Simulation summary

Task: estimate the r2SCAN+D3 result for KrCl2 [Ibam].
Answer: maximum zone-center phonon frequency without the nonanalytic correction 492 1/cm

Q: What does r2SCAN+rVV10 give for Ba₂AsBr [R-3m, #166]?
A: The highest hole effective mass in any crystal direction is 8.54 mₑ, the vertical energy spacing from the valence band edge to the next band below is 0.12 eV, the minimum CB to CB+1 separation ΔE_min around the CBM is 2.02 eV and the minimum splitting between the top two valence bands near the VBM is 0.00 eV.

Q: What does PBEsol give for fcc ScH₂?
A: The resistivity ρ at 300 K is 11.1 uOhm cm.

Q: What does PBEsol give for Na₂Au₂Sn [R-3m, #166]?
A: The V/N is 20.1 A^3/atom.

Q: What does r²SCAN give for Tl₂TeO₃ [Pmn2₁, #31]?
A: The ε_elec from r2SCAN is 4.94.

Task: estimate the HSE06, of the electrons alone, at long wavelengths result for SrMg₂As₂ [P-3m1, #164].
Answer: birefringence magnitude 0.019 and real part of the refractive index 2.740

Task: estimate the HSE06 result for Cd₂SiO₄ [Fddd, #70].
Answer: net magnetization 0.00 μB per atom

Q: What does an optimally tuned hybrid (PBE-based, with a spin-orbit correction) give for K3Ta3V2O14 [P31m]?
A: The theoretical optimally tuned hybrid-functional separation between the lowest direct gap and the fundamental gap is 0.56 eV.